DFT results

Compound; Space group; Theory; Calculated energy difference ΔE (absorption onset minus band gap) [eV]; Photon energy at which the direct absorption coefficient reaches 10 μm⁻¹ [eV]; Absorption coefficient at 589 nm from direct transitions [per μm]; Ideal solar cell efficiency for a 0.5 μm thick absorber with direct absorption only [%]
Cs2OsCl4F2; #139; r2SCAN+rVV10 shifted to the HSE06 gap; 1.13; 4.89; 0.00; 1.1